Simulation summary

HISS run on Ge2NbSb2Zr (space group P4mm) finished: mean density of states in a window of roughly ±0.2 eV centred on E_F = 0.213 states/eV per atom
r2SCAN run on AgAsO4Zn (space group I-4), +1.5% biaxial strain in the (001) plane, other dimensions held finished: frequency of the lowest Γ-point optical mode (negative values denote imaginary frequencies) = 49.97 1/cm, mean high-frequency relative permittivity = 3.407, direction-averaged n(0) = 1.846, linear birefringence (e-ray index minus o-ray index) = -0.065
r²SCAN+rVV10 run on BaSrSn2N4 (space group I-4), +0.5% uniaxial strain along [110] finished: elastic strain energy = 0.052 meV per atom, longitudinal stress in uniaxial tension (+) or compression (−) = 0.190 GPa
r²SCAN+D3(BJ)-ATM run on HfPdPtSc (space group F-43m) finished: mean density of states in a window of roughly ±0.2 eV centred on E_F = 0.747 states/eV per atom, average Fermi velocity = 5.149 10⁵ m/s
HSE06 run on AuBaPSr (space group F-43m) (remark: without LO-TO splitting) finished: top zone-centre optical mode = 141 1/cm
optB86b-vdW run on AuNi2Si (space group I4/mcm) finished: mean density of states in a window of roughly ±0.4 eV centred on E_F = 0.539 states/eV per atom
r²SCAN+D4 run on In2AlGaP2Sb2 (space group Pm) finished: formation energy per atom = -0.29 eV atom⁻¹
PBEsol run on Cd2Mg2S3Se (space group R3m) (remark: without LO-TO splitting) finished: top zone-centre optical mode = 367 1/cm